Simulation summary

crystal; case; theory; shortest Cu–N(amine) bond length [Å]; longest bond length from Cu to the ligand's amine N [Å]
[Cu(C2H8N2)3]²⁺(aq); "octahedral, doublet, ligand bound by 6 amine N; ligand, in any protonation state: ethylenediamine"; B3LYP-D4/C-PCM with no outer waters; 2.080; 2.439